Computed values

r²SCAN ΔSCF predicts that the aluminum–phosphorus complex (Al_{Si}–P_{C}) in 4H-silicon carbide (4H polytype, charge 0, on the C site with 4 Si at 1.89 Å and the Si site with 4 C at 1.88 to 1.89 Å, atom: P with 3 Si at 2.13 Å and 1 Al at 2.23 Å, part of the defect) (remark: such values missed their lab check, which had only other elements) has a core-level P 2p binding-energy shift (relative to P on Si's site at charge +1) of -3.92 eV, an initial-state part of the P 2p shift (relative to P on Si's site at charge +1) of -3.87 eV and a final-state (screening) part of the P 2p shift (relative to P on Si's site at charge +1) of -0.05 eV.

r²SCAN+rVV10 on rescaled r²SCAN geometries predicts that sulfur in an interstitial position (S_{i}) in trimolybdenum silicide (Mo3Si) in Pm-3n (a further low-energy site, S surrounded by 1 Si and 4 Mo, offset 1.33 Å from the closest undisplaced Si position) (remark: not checked against measurements) has a relative energy (above r2SCAN's most stable site, which has S next to 1 Si and 4 Mo, host Si displaced off the lattice sites; without zero-point energy) of 0.05 eV.

PW6B95-D3(BJ)//ωB97X-D3(BJ) predicts that the product complex of the gas-phase silylation Ir(cod)Cp + SiH4 → Ir(SiH3)(cod) + CpH (singlet; cod: 1,5-cyclooctadiene) (remark: not checked against measurements) has an enthalpy at 298 K relative to the separated reactants of -6.2 kJ/mol.

PBEsol on rescaled r²SCAN geometries gives a free-standing wire, 0.48 nm across and running along [001], of titanium monosilicide (TiSi) in Pnma (6 atoms per unit cell, composition Ti3Si3) (remark: partly reconstructed from the ideal cut; functionals differ widely on its moments) a calculated band gap of 0.03 eV.

r²SCAN predicts that an O vacancy near the interface of GeO2 on Ge(001) (0.4 Å into the amorphous GeO2 from interface 1, at a site bonded to 2 Ge, Fermi level at the VBM of Ge, against O2 molecules) (remark: one site in one model; not checked against measurements) has a formation energy (charge +1) of 4.02 eV, a formation energy (charge 0) of 3.39 eV, a formation energy (charge -1) of 4.03 eV and a formation energy (charge -2) of 4.39 eV.

GGA-PBEsol predicts that the screw dislocation with Burgers vector 1/2⟨111⟩ in molybdenum (Mo) in Im-3m (b = 1/2⟨111⟩, line direction ⟨111⟩, dislocation dipole array with core separation 24 Å) (remark: not checked against measurements) has a core energy (core radius b) of 0.453 eV/Å and an excess volume per unit length of 2.0 Å³/Å.

r²SCAN predicts that H GB diffusion, Σ5 (001) twist boundary in fcc Rh (remark: this method missed its lab check) has an energy of the substitutional H above the most stable state of H there of 1.00 eV and an energy of the interstitial H above the most stable state of H there of 0.00 eV.

r²SCAN gives a Ga atom (neighbours O at 1.79, 1.83 and 1.87 Å; H at 1.64 Å; nearest metal Ga at 3.04 Å; 1.64 Å from the defect) at an O vacancy holding one H (charge +1; as H on metal; the missing O was bonded to 1 In and 2 Ga; nearest metals Ga at 1.7 Å, Ga at 1.8 Å, In at 2.6 Å, Ga at 3.3 Å and In at 3.7 Å) in amorphous ternary oxide containing indium and gallium in a mole ratio of 1 to 5 (remark: not checked against measurements; a learned potential made the glass; without the cell's charged background, about 0.2 eV higher per unit of positive charge; with the core hole its sign may differ) an initial-state Ga 1s binding-energy shift (relative to its element's mean in the defect-free film) of 0.30 eV and an initial-state Ga 1s binding-energy shift (relative to the same atom without the defect) of 0.52 eV.

HISS gives indium substituting for hafnium near the interface of amorphous HfO2 on amorphous InGaZnO4 (2.1 Å inside a-HfO2 from interface #1, 7 oxygen neighbours, Fermi level at the amorphous InGaZnO4 VBM, relative to bulk tetragonal In and hcp Hf) (remark: one site in one model; a hybrid's energy for a metal is a doubtful reference; not checked against measurements) a formation energy (charge +1) of 5.56 eV, a formation energy (charge 0) of 8.11 eV and a formation energy (charge -1) of 9.85 eV.

r²SCAN on r²SCAN+rVV10 geometries predicts that a surface Si atom (bonded to 4 Si; 0.1 Å above the adsorbate-free surface's top heavy atom) beside reacted AlMe3 (split into C2H6Al (on Si) and CH3 (on Si)) on bare silicon (111) in the adatom and rest-atom (2×2) reconstruction (θ = 0.65 nm⁻²) (remark: the real surface's full reconstruction is left out; other products may be lower) has a Bader charge of Si (ground state) of 0.18 e and a Bader charge of Si (with the core hole, counting its charge) of -0.60 e.

LAK on r²SCAN geometries gives an O atom (bonded to 3 In; 2.93 Å from the defect) at an O vacancy (charge +2; the missing O was bonded to 3 In; nearest metals In at 2.4 Å, In at 2.6 Å, In at 2.8 Å, In at 2.8 Å and Ga at 2.9 Å) in amorphous In-Ga oxide (In:Ga = 3:1) (remark: such values missed their lab check; a learned potential made the glass) a quadrupole coupling C_Q of ¹⁷O of 4.78 MHz.

harmonic transition-state theory on r²SCAN+rVV10//rev-vdW-DF2 predicts that the reaction Ru(Cp)* → Ru(cyclo[CCHCHCHCH])* + H* on Ru(0001) (remark: the same calculation in rev-vdW-DF2 missed its lab check on barriers; an adsorbate's ring lies on the surface, and has nearly left its metal) has a log10 of the backward rate constant in s⁻¹ (300 °C, per site at unit coverages) of 2.1.